Simulation summary

Sc4C5 [Pbam]
functional: r2SCAN
average Bader charge of Sc: 1.70 e
average Bader charge of C: -1.36 e

C21H13ClO [P-1]
functional: r2SCAN+rVV10
average Bader charge of C: 0.03 e
average Bader charge of H: 0.06 e
average Bader charge of O: -1.19 e
average Bader charge of Cl: -0.27 e

SrY2Se3 [P-3m1]
functional: r2SCAN+rVV10
average Bader charge of Sr: 1.43 e
average Bader charge of Y: 1.70 e
average Bader charge of Se: -1.61 e

V3S4 (trivanadium tetrasulfide) [P6_3/m]
functional: r2SCAN
average Bader charge of V: 1.44 e
average Bader charge of S: -1.08 e

AuPt5Mg6 [Cmmm]
functional: r2SCAN
average Bader charge of Mg: 1.62 e
average Bader charge of Pt: -1.67 e
average Bader charge of Au: -1.36 e

C7H5Cl2FN2O3 [P-1]
functional: r2SCAN+rVV10
average Bader charge of C: 0.79 e
average Bader charge of H: 0.37 e
average Bader charge of O: -1.21 e
average Bader charge of N: -1.30 e
average Bader charge of Cl: -0.21 e
average Bader charge of F: -0.69 e

Ag3Te2S [Cmcm]
functional: r2SCAN+rVV10
average Bader charge of Ag: 0.26 e
average Bader charge of Te: -0.04 e
average Bader charge of S: -0.71 e

Au2Cu3La [P6/mmm]
functional: r2SCAN
average Bader charge of La: 1.63 e
average Bader charge of Cu: -0.01 e
average Bader charge of Au: -0.80 e

Fe4CaB4 [P4_2/n]
functional: r2SCAN
average Bader charge of Ca: 1.39 e
average Bader charge of Fe: 0.31 e
average Bader charge of B: -0.65 e

RuCoTa [P6_3/mmc]
functional: r2SCAN
average Bader charge of Ta: 1.34 e
average Bader charge of Co: -0.62 e
average Bader charge of Ru: -0.72 e

MnTi2Si2 [P4/mbm]
functional: r2SCAN
average Bader charge of Ti: 1.28 e
average Bader charge of Mn: 0.09 e
average Bader charge of Si: -1.32 e

V4CaNa2O12 [P4/nbm]
functional: r2SCAN
average Bader charge of Na: 0.90 e
average Bader charge of Ca: 1.68 e
average Bader charge of V: 2.27 e
average Bader charge of O: -1.04 e

ZrAu3Zn2 [P-3m1]
functional: r2SCAN
average Bader charge of Zr: 1.80 e
average Bader charge of Au: -0.93 e
average Bader charge of Zn: 0.49 e

Sn2CaS5 [P-1]
functional: r2SCAN+rVV10
average Bader charge of Ca: 1.58 e
average Bader charge of Sn: 1.65 e
average Bader charge of S: -0.97 e

CrMoAs3 [C2/m]
functional: r2SCAN
average Bader charge of Mo: 0.71 e
average Bader charge of Cr: 0.90 e
average Bader charge of As: -0.54 e

SnMnBa2O6 [Fm-3m]
functional: r2SCAN+U
average Bader charge of Ba: 1.57 e
average Bader charge of Mn: 2.03 e
average Bader charge of Sn: 2.56 e
average Bader charge of O: -1.29 e

Ir2W [Cmcm]
functional: r2SCAN
average Bader charge of W: 1.13 e
average Bader charge of Ir: -0.56 e

AlGa4Zn [C2/c]
functional: r2SCAN
average Bader charge of Zn: -0.08 e
average Bader charge of Ga: -0.19 e
average Bader charge of Al: 0.84 e

Zn4Ni15Mn [P4/mmm]
functional: r2SCAN
average Bader charge of Mn: 0.69 e
average Bader charge of Ni: -0.13 e
average Bader charge of Zn: 0.31 e

SnSO4 (stannous sulfate) [Pnma]
functional: r2SCAN+rVV10
average Bader charge of Sn: 1.60 e
average Bader charge of S: 4.06 e
average Bader charge of O: -1.41 e

C15H17AgN2O2S [P-1]
functional: r2SCAN+rVV10
average Bader charge of Ag: 0.57 e
average Bader charge of C: 0.07 e
average Bader charge of O: -1.40 e
average Bader charge of N: -1.40 e
average Bader charge of H: 0.05 e
average Bader charge of S: 3.17 e

La3MgGa2 [P-3m1]
functional: r2SCAN
average Bader charge of La: 1.06 e
average Bader charge of Mg: 0.04 e
average Bader charge of Ga: -1.61 e

CaAl2Cl8 [I41/acd]
functional: r2SCAN+rVV10
average Bader charge of Ca: 1.63 e
average Bader charge of Al: 2.46 e
average Bader charge of Cl: -0.82 e

Mg2NiIn3 [Cmcm]
functional: r2SCAN
average Bader charge of Mg: 1.48 e
average Bader charge of Ni: -1.54 e
average Bader charge of In: -0.47 e

V2TiAlO6 [R3]
functional: r2SCAN+U
average Bader charge of Al: 2.59 e
average Bader charge of Ti: 2.29 e
average Bader charge of V: 1.80 e
average Bader charge of O: -1.41 e

Au2AgTa [R3m]
functional: r2SCAN
average Bader charge of Ta: 0.90 e
average Bader charge of Ag: 0.08 e
average Bader charge of Au: -0.49 e

FeLiSi2O6 [C2/c]
functional: r2SCAN+U
average Bader charge of Li: 0.92 e
average Bader charge of Fe: 2.00 e
average Bader charge of Si: 3.34 e
average Bader charge of O: -1.60 e

CaMgAg4Ga2 [R-3m]
functional: r2SCAN
average Bader charge of Ca: 1.39 e
average Bader charge of Mg: 1.59 e
average Bader charge of Ag: -0.69 e
average Bader charge of Ga: -0.10 e

AuY6Te3S2 [C2/m]
functional: r2SCAN+rVV10
average Bader charge of Y: 1.72 e
average Bader charge of Au: -2.58 e
average Bader charge of Te: -1.47 e
average Bader charge of S: -1.68 e

ZnRhZrHf [P4mm]
functional: r2SCAN
average Bader charge of Hf: 1.43 e
average Bader charge of Zr: 1.35 e
average Bader charge of Rh: -1.72 e
average Bader charge of Zn: -1.06 e

Rb6CaBr8 [R-3]
functional: r2SCAN+rVV10
average Bader charge of Rb: 0.84 e
average Bader charge of Ca: 1.56 e
average Bader charge of Br: -0.83 e

YCu2O4 [I41/a]
functional: r2SCAN
average Bader charge of Y: 2.27 e
average Bader charge of Cu: 1.18 e
average Bader charge of O: -1.16 e